Pd<sub>2</sub>IrTe<sub>6</sub> in P-31m | HSE | calculated band gap 0.0 eV
MoZr<sub>2</sub>Mg in P4/mmm, (110) surface, film 9.6 angstroms in thickness | HSE | calculated band gap 0.0 eV
Pt<sub>2</sub>Rh<sub>3</sub>Ru<sub>2</sub> in C2/m | r2SCAN+SOC | calculated band gap 0.0 eV
HfTeHBr in R3m | rev-vdW-DF2 | calculated band gap 1.5 eV
HgCu<sub>2</sub>SiS<sub>4</sub> in I-42m | M08-HX | calculated band gap 4.3 eV
BeCd2HgTe4 in I-42m | PBE0 | calculated band gap 2.1 eV
Cu<sub>3</sub>BaO<sub>4</sub> in Cmmm | PBEsol+DMFT | calculated band gap 0.0 eV
GaBa in P6<sub>3</sub>/mmc, (11-20) surface, film 11.2 angstroms in thickness | HSE | calculated band gap 0.0 eV
Pt<sub>4</sub>ZrS<sub>5</sub>Se<sub>5</sub> in Cm, two-dimensional crystal, 2 layers thick | HSE06+D3(BJ) | calculated band gap 1.2 eV
Sn<sub>4</sub>NiPd in P2<sub>1</sub>/c, (010) surface, film 10.4 angstroms in thickness | BEEF-vdW | calculated band gap 0.0 eV
PtPd3Te8 in P-3m1, (10-10) surface, 10.5 Å film | HSE | calculated band gap 0.0 eV
Ni<sub>3</sub>Ba in R-3m, (11-20) surface, film 10.2 angstroms in thickness | LDA | calculated band gap 0.0 eV